{"compound": "monoclinic HfO2", "space_group": "#14", "system": "yttrium atom occupying a hafnium lattice site, charge +1, spin 1, about C1 symmetry, nucleus: Hf with 7 O at 2.04 to 2.18 Å, 3.82 Å from the atom with the most spin", "method": "HSE", "remark": "a lower, rearranged state exists; the isotropic part lacks core polarization", "¹⁷⁷Hf HFC principal value A_ii (lowest in magnitude) [MHz]": -11.6, "intermediate-magnitude principal value of the ¹⁷⁷Hf hyperfine tensor [MHz]": -12.8, "principal component of A(¹⁷⁷Hf) with the largest absolute value [MHz]": -12.8}